When PdS2 (C2/m) is calculated with r²SCAN + SOC, the valence spin splitting is 0.00 meV, the valence spin splitting coefficient α is 0.00 eV Å, the conduction spin splitting is 0.00 meV and the conduction spin splitting coefficient α is 0.00 eV Å.
When Ge2SiSe4 (P21/c) is calculated with r²SCAN + SOC, the valence spin splitting is 0.00 meV, the valence spin splitting coefficient α is 0.00 eV Å, the conduction spin splitting is 0.00 meV and the conduction spin splitting coefficient α is 0.00 eV Å.
We ran r²SCAN + SOC on RbNa2Sn2Cl7 (Imm2) and found that its valence spin splitting is 7 meV, its valence spin splitting coefficient α is 0.37 eV Å, its conduction spin splitting is 240 meV and its conduction spin splitting coefficient α is 2.0 eV Å.
When Sb4S5Cl2 (Pnma) is calculated with r²SCAN + SOC, the valence spin splitting is 0.00 meV, the valence spin splitting coefficient α is 0.00 eV Å, the conduction spin splitting is 0.00 meV and the conduction spin splitting coefficient α is 0.00 eV Å.
When C18H48Ge4Si (R3) is calculated with r²SCAN + SOC, the valence spin splitting is 45 meV and the conduction spin splitting is 0.00 meV.
When KNaTl2Cl8 (I-4) is calculated with r²SCAN + SOC, the valence spin splitting is 0.00 meV and the conduction spin splitting is 0.00 meV.
We ran r²SCAN + SOC on KGa2VO6 (C2/c) and found that its valence spin splitting is 0.00 meV, its valence spin splitting coefficient α is 0.00 eV Å, its conduction spin splitting is 0.00 meV and its conduction spin splitting coefficient α is 0.00 eV Å.
We ran r²SCAN + SOC on CaUO2(SeO3)2 (P-1) and found that its valence spin splitting is 0.00 meV, its valence spin splitting coefficient α is 0.00 eV Å, its conduction spin splitting is 0.00 meV and its conduction spin splitting coefficient α is 0.00 eV Å.